We ran DFT-r2SCAN on Cu3TiSe4 [P-43m] and found that its 11 component of the elastic stiffness tensor in Voigt notation is 63.4 GPa, its 12 component of the elastic stiffness tensor in Voigt notation is 15.8 GPa and its 44 component of the elastic stiffness tensor in Voigt notation is 11.0 GPa.

We ran DFT-r2SCAN on AgSi4Zr4 [C2/m] and found that its resistivity–mean free path product along the worst axis is 25.3 ×10⁻¹⁶ Ω m².

We ran DFT-r2SCAN on Ga2Ge5La4 [P2/m] and found that its ħω_p is 2.90 eV, its r.m.s. Fermi speed is 4.88 ×10⁵ m/s, its ρ_0 × λ is 30.8 ×10⁻¹⁶ Ω m², its ω_p,min is 2.28 eV, its largest principal plasma frequency is 3.81 eV and its resistivity scaling figure of merit ρλ for the best axis is 20.5 ×10⁻¹⁶ Ω m².

We ran DFT-r2SCAN on RhYZn11 [C2/m] and found that its 11 component of the elastic stiffness tensor in Voigt notation is 162 GPa, its 12 component of the elastic stiffness tensor in Voigt notation is 69.5 GPa, its 13 component of the elastic stiffness tensor in Voigt notation is 68.5 GPa, its 22 component of the elastic stiffness tensor in Voigt notation is 156 GPa, its 23 component of the elastic stiffness tensor in Voigt notation is 86.4 GPa and its 33 component of the elastic stiffness tensor in Voigt notation is 159 GPa.

When K2DyBiSe4 [P2/m] is calculated with r2SCAN+rVV10, the ΔE(VB1–VB2) is 0.26 eV.

When ordered Mg0.5Zn0.5Rh [P4/mmm] is calculated with DFT-r2SCAN, the imaginary dielectric function ε_2 (interband only) at 3 eV is 11 and the imaginary dielectric function ε_2 (interband only) at 5 eV is 4.5.

When Au2ClORb5 [Immm] is calculated with r2SCAN+rVV10, the atomic volume is 36 Å3/atom.

When the 121Sb Mössbauer parameters of CoIrSb2Zr2 [Pm] is calculated with DFT-r2SCAN, the average isomer shift relative to InSb is 2.72 mm/s.